First-principles data

[HSE06 with r2SCAN's spin-orbit shift] ZrSe2/PdSe2 heterobilayer: theoretical lower sheet's gap = 2.252 eV, theoretical upper sheet's gap = 1.075 eV
[r2SCAN+rVV10] I-42d AgGaSe2(101) on I-42d CdSiAs2(101), fit 2: work of separation = 0.71 J/m², shortest distance across = 2.39 Å, interface dipole = 0.04 eV
[r2SCAN+rVV10] ZrB2(10-11) [P6/mmm]/La2SiO5(010) [P21/c] junction (remark: this method failed a lab check: work of separation): work of separation = 1.12 J/m²
[r2SCAN+rVV10 with HSE06 band edges] Ir2P(100) [Fm-3m] on WS2(0001) [P63/mmc] (remark: this method failed a lab check: a barrier's change between two metals on one substrate): electron barrier = 0.50 eV, hole barrier = 1.01 eV
[r2SCAN+rVV10 with HSE06 band edges] TaSi2(10-10) [P6422] on BeO(11-20) [P63mc] (remark: this method failed a lab check: a barrier's change between two metals on one substrate): electron barrier = 4.64 eV, hole barrier = 4.95 eV
[r2SCAN+rVV10] BaNiF6(10-10) [R-3m]/HfZrO4(001) [P21] [ferroelectric hafnia (100)] junction: work of separation = 1.25 J/m², shortest distance across = 1.82 Å, interface dipole = -0.55 eV
[r2SCAN] crystalline HfMoC2/HfO2 interface, interfacial oxygen 7 nm⁻² (remark: a learned potential made the glass; this method failed its lab check): effective work function = 4.035 eV
[HSE06 + SOC] CdTe/Cd0.8125Mg0.1875Se0.125Te0.875 heterostructure, coherently strained to (001)-oriented CdTe: electron barrier from the first layer into the second = 0.013 eV, hole barrier from the first layer into the second = 0.139 eV, theoretical first layer's gap = 1.266 eV, theoretical second layer's gap = 1.419 eV